Simulation summary

Se substituting for Sb in In5NAs3Sb (R3m) (1 in 4) was studied in HSE06, where its substitutional energy equals -1.18 eV.
Ag_{In} in CuAu-ordered copper indium disulfide (P-4m2) (site fraction 1/8) was studied in r²SCAN+D3(BJ), where its substitutional energy equals 1.96 eV.